With PBEsol, we obtain for rutile-phase TiO2 (film orientation: (110), biaxial strain: -1%, space group: Imma, No. 74) (remark: not checked against measurements) a strain energy relative to the unstrained cell of 11.0 meV per formula unit and a ⟨σ∥⟩ (tension positive) of -5.9 GPa.